Computed values

Crystal	Method	Remark	Result
single O adatom on the bare wurtzite ZnO(10-10) surface	transition-state theory on PBEsol with r2SCAN+rVV10's prefactor	the same calculation in r2SCAN+rVV10 missed its lab check on barriers; the search for paths was incomplete; a saddle lies slightly off the traced path; assumes that the spin changes freely along the path; the prefactor is assumed, and may be tenfold off	rate per path of hopping in the easiest direction (25 °C) 0.42 s⁻¹; rate per path of hopping in the easiest direction (100 °C) 270 s⁻¹; rate per path of hopping in the easiest direction (250 °C) 450000 s⁻¹; rate per path of hopping in the easiest direction (400 °C) 2.8e+07 s⁻¹
O monomer on Cu(110)	transition-state theory on PBEsol with r2SCAN+rVV10's prefactor	the same calculation in r2SCAN+rVV10 missed its lab check on barriers	rate per path of hopping in the easiest direction (25 °C) 5.6e+09 s⁻¹; rate per path of hopping in the easiest direction (100 °C) 1.9e+10 s⁻¹; rate per path of hopping in the easiest direction (250 °C) 7.5e+10 s⁻¹
isolated Au adatom on strained Mo(110) (in-plane ε_xx = ε_yy = −3%)	transition-state theory on RPBE with r2SCAN+rVV10's prefactor	not checked against measurements	rate per path of hopping in the easiest direction (25 °C) 6.1e+08 s⁻¹; rate per path of hopping in the easiest direction (100 °C) 2.3e+09 s⁻¹; rate per path of hopping in the easiest direction (250 °C) 1e+10 s⁻¹
N monomer on Os(0001)	transition-state theory on RPBE with r2SCAN+rVV10's prefactor	the same calculation in r2SCAN+rVV10 missed its lab check on barriers	rate per path of hopping in the easiest direction (25 °C) 0.0031 s⁻¹; rate per path of hopping in the easiest direction (100 °C) 4.2 s⁻¹; rate per path of hopping in the easiest direction (250 °C) 16000 s⁻¹; rate per path of hopping in the easiest direction (400 °C) 1.5e+06 s⁻¹
Na monomer on Ta(110)	transition-state theory on r2SCAN+rVV10	this method missed its lab check on barriers; the prefactor is assumed, and may be tenfold off; only a scale, as the barrier is under 3 kT	rate per path of hopping in the easiest direction (25 °C) 2.3e+12 s⁻¹; rate per path of hopping in the easiest direction (100 °C) 3.6e+12 s⁻¹; rate per path of hopping in the easiest direction (250 °C) 6.3e+12 s⁻¹; rate per path of hopping in the easiest direction (400 °C) 9.1e+12 s⁻¹
H monomer on Ir(100)	transition-state theory on r2SCAN+rVV10	this method missed its lab check on barriers; only a scale, as the barrier is under 3 kT	rate per path of hopping in the easiest direction (250 °C) 1.2e+12 s⁻¹; rate per path of hopping in the easiest direction (400 °C) 2.3e+12 s⁻¹
lone Cr adatom on an octahedrally coordinated (1T) SnS2 monolayer	transition-state theory on rev-vdW-DF2 with r2SCAN+rVV10's prefactor	the same calculation in r2SCAN+rVV10 missed its lab check on barriers; a closer site of lower spin may have been missed; the program warned about an electronic state	rate per path of hopping in the easiest direction (25 °C) 2.2e-09 s⁻¹; rate per path of hopping in the easiest direction (100 °C) 5.1e-05 s⁻¹; rate per path of hopping in the easiest direction (250 °C) 5.0 s⁻¹; rate per path of hopping in the easiest direction (400 °C) 2900 s⁻¹
single Mo adatom on a coherently strained W bilayer on a substrate of Ru(0001)	transition-state theory on r2SCAN+rVV10	not checked against measurements; the search for paths was incomplete; probably depends on the cell's size; the added element's arrangement is assumed; the prefactor is assumed, and may be tenfold off	rate per path of hopping in the easiest direction (25 °C) 3e+08 s⁻¹; rate per path of hopping in the easiest direction (100 °C) 2.8e+09 s⁻¹; rate per path of hopping in the easiest direction (250 °C) 3.8e+10 s⁻¹; rate per path of hopping in the easiest direction (400 °C) 1.7e+11 s⁻¹